Simulation summary

According to GGA-PBEsol, a (11-20) surface slab of Ce2In (about 8 Å thick, with La for the outermost Ce) has an average nearest-neighbor distance of 3.049 angstrom, a thickness d from the bottommost to the topmost atom of 5.978 angstrom and a distance from a substituted site to the nearest host atom in the film of 3.186 angstrom. At the GGA-PBEsol level, the ZrTa2WC4(11-20) surface (space group #160) (6.3 Å film) shows a DOS near E_F (about ±0.2 eV) of 0.429 states/eV per atom. According to r2SCAN+rVV10, a freestanding sheet of Mg2Ga2S5 (space group #164) (1 layer) has a m_h* (harmonic average over directions) of 0.594 m_0. According to GGA-PBEsol, Ba3NiN2O (space group #123) (remark: doubtful: the moment doesn't fit the electron count, so bands are partly filled on this k-mesh) has a DOS near E_F (about ±0.4 eV) of 0.325 states/eV per atom, a spin polarisation in the vicinity of the Fermi level of 1.99 % and a largest single-site spin moment (m_max) of 0.868 μB. At the HSE level, a neutral Y antisite on the Ag site (Y_Ag) in YAgSnTe3 (space group #11) (24-atom cell, from the pure elements) (remark: doubtful: it includes the strain energy of another functional's geometry) shows a formation energy of -1.05 eV. According to GGA-PBEsol, a neutral O vacancy (5-fold site) in Ba2CuWO6 (space group I4/mmm) (30-atom cell) has a DOS near E_F (about ±0.4 eV) of 0.195 states/eV per atom, a total spin magnetic moment of the cell of 0.010 μB and a largest single-site spin moment (m_max) of 0.350 μB. At the PET-OMAD-S (machine-learned potential) level, Ba substituting for Sr (9-fold site) in Sr2Ir2InSi (space group P4mm) (1 in 8) shows a substitutional energy of 0.25 eV. According to r2SCAN+D4, HgZnSe2 (space group #33) has a formation energy of -0.53 eV/atom.